compound, space group, theory, Im ε_inter at ħω = 3 eV, Im ε_inter at ħω = 5 eV
Zn₇Ag₆, "R-3m, No. 166", r2SCAN, 12, 3.2